Simulation summary

FePt₃Ga (space group C2/c), (010) surface plane, 21.7 Å thick film by TM -> N(E) within ~0.2 eV of E_F 0.604 states/eV per atom, near-E_F spin polarization -37.77 %, largest local spin magnetic moment μ_spin 3.167 Bohr magnetons
ordered TiIn₀.₈Al₀.₂ (space group P4/mmm) by r2SCAN+SOC -> N(E) within ~0.2 eV of E_F 0.743 states/eV per atom
TiMn₂S₆ (space group C2/m) by TM -> N(E) within ~0.2 eV of E_F 0.119 states/eV per atom, near-E_F spin polarization -16.31 %, largest local spin magnetic moment μ_spin 2.871 Bohr magnetons
TaNbMoP₃ (space group Amm2), (010) surface plane, 8.1 Å thick film by r2SCAN+SOC (remark: doubtful: the cells may differ in a second way, such as a distortion that only some of them made, so their differences needn't come from the stated change) -> N(E) within ~0.2 eV of E_F 0.606 states/eV per atom
Ba3Ge4 (space group Immm), (010) surface, 12.4 Å film by optB88-vdW -> N(E) within ~0.2 eV of E_F 0.494 states/eV per atom
YbPb₃ (space group Pm-3m), (111) surface plane, 8.3 Å thick film by BLYP (remark: doubtful) -> N(E) within ~0.2 eV of E_F 0.683 states/eV per atom
CaRh₂Al₂ (space group P4/nmm) by r2SCAN+rVV10 -> N(E) within ~0.2 eV of E_F 0.346 states/eV per atom
Sc₂CoAl₄Ge₂ (space group I4/mmm), (100) surface plane, 6.0 Å thick film by HSE06 hybrid DFT -> N(E) within ~0.2 eV of E_F 0.341 states/eV per atom
Ti₂Rh (space group I4/mmm), (110) surface plane, 8.6 Å thick film by r2SCAN meta-GGA -> N(E) within ~0.2 eV of E_F 1.069 states/eV per atom
V₆Mo (space group R-3), (11-20) surface plane, 5.6 Å thick film by r2SCAN+SOC -> N(E) within ~0.2 eV of E_F 1.480 states/eV per atom
Y2ZrAs3 (space group I4/mmm), (110) surface, 11.2 Å film by HSE06 hybrid DFT -> N(E) within ~0.2 eV of E_F 0.242 states/eV per atom
CaMgYZn (space group P4mm), (110) surface, 12.6 Å film by r2SCAN meta-GGA -> N(E) within ~0.2 eV of E_F 0.891 states/eV per atom
TiCoNi₂Si₂ (space group P2₁/m), (001) surface plane, 13.9 Å thick film by HSE06 hybrid DFT -> N(E) within ~0.2 eV of E_F 0.414 states/eV per atom
hexagonal close-packed ruthenium metal, (10-11) surface plane, 10.2 Å thick film by DFT-LDA -> N(E) within ~0.2 eV of E_F 1.070 states/eV per atom
ScZrSe, slab model of the (101) surface, around 10 Å in thickness, indices relative to the ordered structure's axes, outermost Sc exchanged for Ge by r2SCAN meta-GGA -> N(E) within ~0.2 eV of E_F 0.842 states/eV per atom
half-Heusler TiNiSb by DFT (PBEsol) -> N(E) within ~0.2 eV of E_F 1.204 states/eV per atom, average electron speed at the Fermi level 2.330 10⁵ m/s